Simulation summary

Calculations on AlH3(N(CH3)3) on RuAl(100) terminated by aluminum with RPBE//rev-vdW-DF2 (remark: the same calculation in rev-vdW-DF2 missed its lab check) yield a surface binding energy of the adsorbate, Eb (negative if bound) of -1.28 eV and a formation energy relative to Al(s), CH4(g), NH3(g) and H2(g) of 2.09 eV.
With rev-vdW-DF2, we obtain for cyclo[C(CH2CH3)CH2CH2CH2CH] adsorbed on Ru(0001) (remark: this method missed its lab check) a surface binding energy of the adsorbate, Eb (negative if bound) of -1.59 eV and a formation energy relative to CH4(g) and H2(g) of 4.29 eV.
With ωB97M-V//r²SCAN+rVV10, we obtain for BuPO3H2 adsorbed on amorphous Si2N2O with 1.7 NH2, 3.4 OH and 3.4 NH per nm² (coverage 0.85 per nm², intact) (remark: not checked against measurements; one small patch, and a learned potential made the glass; the surface is metastable, as it has a lower form) an adsorption energy, negative when adsorption is favourable of -1.53 eV.
With rev-vdW-DF2//r²SCAN+rVV10, we obtain for SiH2(NEt2)2 adsorbed on α-cristobalite SiO2(101) with 4.9 Si-CH3 per nm² (molecular adsorption, coverage 0.61 nm⁻²) (remark: not checked against measurements) an adsorption energy, negative when adsorption is favourable of -0.51 eV.
With ωB97M-V//r²SCAN+rVV10, we obtain for adsorbed AlCl3 on the hydroxylated (-111) surface of monoclinic HfO2, with 2.3 terminal and 2.3 bridging OH groups per nm² (molecular adsorption, coverage 0.76 nm⁻²) (remark: not checked against measurements; counts from the monomer, though the vapour can be largely dimers) an adsorption energy, negative when adsorption is favourable of -3.44 eV.
With rev-vdW-DF2//r²SCAN+rVV10, we obtain for tricarbonyl(2,3-dimethylbutadiene)ruthenium adsorbed on amorphous Si3N4 with 4.3 NH2 and 4.3 NH per nm² (molecular adsorption, coverage 0.86 nm⁻²) (remark: not checked against measurements; one small patch, and a learned potential made the glass; the surface is metastable, as it has a lower form) an adsorption energy, negative when adsorption is favourable of -0.62 eV.
With HSE06-D3//r²SCAN+rVV10, we obtain for HBr adsorbed on hydroxylated anatase TiO2(001), with 4.7 terminal OH per nm² (coverage 0.78 per nm², intact) (remark: not checked against measurements; the real surface's reconstruction is left out; at best metastable, as a reacted form is lower in r2SCAN+rVV10) an adsorption energy, negative when adsorption is favourable of -0.46 eV.
With ωB97M-V//r²SCAN+rVV10, we obtain for hydroxylated α-Al2O3(0001) (15.3 bridging OH per nm²) with adsorbed TiI4 (molecular adsorption, coverage 0.73 nm⁻²) (remark: not checked against measurements) an adsorption energy, negative when adsorption is favourable of -1.89 eV.
With r²SCAN+rVV10//rev-vdW-DF2, we obtain for CH3C(CH2)CH3 adsorbed on Al/Co-terminated CoAl(110) (remark: the same calculation in rev-vdW-DF2 missed its lab check; the slab's lower magnetic state isn't used) a surface binding energy of the adsorbate, Eb (negative if bound) of -1.47 eV and a formation energy relative to CH4(g) and H2(g) of 2.23 eV.
Calculations on SiH4 on clean Si(111)-(2×2) with adatoms and rest atoms (molecular adsorption, coverage 0.65 nm⁻²) with HSE06-D3//r²SCAN+rVV10 (remark: the same calculation in r2SCAN+rVV10 missed its lab check) yield an adsorption energy, negative when adsorption is favourable of -0.37 eV.
Calculations on MoO2Br2 on Si-terminated h-MoSi2(10-11) with RPBE//rev-vdW-DF2 (remark: the same calculation in rev-vdW-DF2 missed its lab check) yield a surface binding energy of the adsorbate, Eb (negative if bound) of -1.60 eV and a formation energy relative to Mo(s), HBr(g), H2O(g) and H2(g) of -2.48 eV.
With rev-vdW-DF2//r²SCAN+rVV10, we obtain for tBuNH2 adsorbed on a free monolayer of MoS2 (molecular adsorption, coverage 0.72 nm⁻²) (remark: not checked against measurements) an adsorption energy, negative when adsorption is favourable of -0.37 eV.
With ωB97M-V//r²SCAN+rVV10, we obtain for SiMe3(NMe2) adsorbed on bare Si0.5Ge0.5(100), with buckled dimers (p(2×2)) (molecular adsorption, coverage 0.82 nm⁻²) (remark: the same calculation in r2SCAN+rVV10 missed its lab check; one random arrangement of the alloy) an adsorption energy, negative when adsorption is favourable of -1.95 eV.
Calculations on CH3OH adsorbed on Ir(111) with RPBE//rev-vdW-DF2 (remark: the same calculation in rev-vdW-DF2 missed its lab check) yield a surface binding energy of the adsorbate, Eb (negative if bound) of -0.04 eV and a ΔEf (vs. CH4(g), H2O(g), H2(g)) of 1.25 eV.
With r²SCAN+rVV10 in VASP, we obtain for tricarbonyl(2,3-dimethylbutadiene)ruthenium adsorbed on bare W(110) (molecular adsorption, coverage 0.88 nm⁻²) (remark: this method missed its lab check; at best metastable, as a reacted form is lower in r2SCAN+rVV10) an adsorption energy, negative when adsorption is favourable of -5.78 eV.
Calculations on I2* on Si-terminated t-WSi2(112) with rev-vdW-DF2 (remark: this method missed its lab check; some starts fell apart, so it may be short-lived) yield a surface binding energy of the adsorbate, Eb (negative if bound) of -1.25 eV and a formation energy relative to HI(g) and H2(g) of -1.23 eV.
Calculations on H2S adsorbed on the amorphous InGaZnO4 surface carrying 6.9 OH per square nanometre (molecular adsorption, coverage 0.86 nm⁻²) with r²SCAN+rVV10 (remark: not checked against measurements; one small patch, and a learned potential made the glass; the surface is metastable, as it has a lower form; at best metastable, as a reacted form is lower in r2SCAN+rVV10) yield an adsorption energy, negative when adsorption is favourable of -0.63 eV.
With rev-vdW-DF2, we obtain for SiMe3(NHSiMe3) adsorbed on TiN(111), with a full layer of NH in the places of the next N (molecular adsorption, coverage 0.68 nm⁻²) (remark: not checked against measurements; an idealized termination) an adsorption energy, negative when adsorption is favourable of -0.61 eV.
With RPBE//rev-vdW-DF2, we obtain for ZnCl2 on Zn-precovered Rh(111) (11.9 Zn/nm²) (surface cell area 1.01 nm²) (remark: the same calculation in rev-vdW-DF2 missed its lab check on clean surfaces; the surface itself rearranges; an adsorbed state may be short-lived) a surface binding energy of the adsorbate, Eb (negative if bound) of -1.74 eV.
With r²SCAN+rVV10//rev-vdW-DF2, we obtain for chd adsorbed on Si-terminated Mo3Si(110) (chd: 1,3-cyclohexadiene) (remark: the same calculation in rev-vdW-DF2 missed its lab check) a surface binding energy of the adsorbate, Eb (negative if bound) of -1.52 eV and a formation energy relative to CH4(g) and H2(g) of 5.88 eV.
Calculations on HF adsorbed on Cl-terminated Ge(100)-(2×1) with one Cl per dimer atom (molecular adsorption, coverage 0.78 nm⁻²) with rev-vdW-DF2//r²SCAN+rVV10 (remark: not checked against measurements) yield an adsorption energy, negative when adsorption is favourable of -0.34 eV.
With r²SCAN+rVV10, we obtain for octafluorocyclobutane adsorbed on hydroxylated hexagonal La2O3(0001), with 10.0 OH per nm² (coverage 0.83 per nm², intact) (remark: not checked against measurements; one of several forms of this termination; the surface is metastable, as it has a lower form; a bond of the surface opens) an adsorption energy, negative when adsorption is favourable of -0.55 eV.
Calculations on CH3 on C-precovered Mo(321) (5.4 C/nm²) (surface cell area 1.11 nm²) with RPBE//rev-vdW-DF2 (remark: the same calculation in rev-vdW-DF2 missed its lab check on clean surfaces; the surface itself rearranges; the layer rearranges into a lower form than its reference) yield a surface binding energy of the adsorbate, Eb (negative if bound) of -2.61 eV and a change in adsorbate binding energy from the clean surface (positive = weakened, negative = strengthened) of -0.27 eV.
Calculations on atomic H adsorbed on fluorinated bixbyite Y2O3(111), with 9.3 F per nm² (θ = 0.52 nm⁻²) with RPBE-D3//r²SCAN+rVV10 (remark: not checked against measurements; a self-trapped state could be lower; the gap nearly closes, so it's sensitive to the cell and method; one of several forms of this termination) yield an adsorption energy, negative when adsorption is favourable of -0.76 eV and an adsorption energy relative to ½ H2 of 1.53 eV.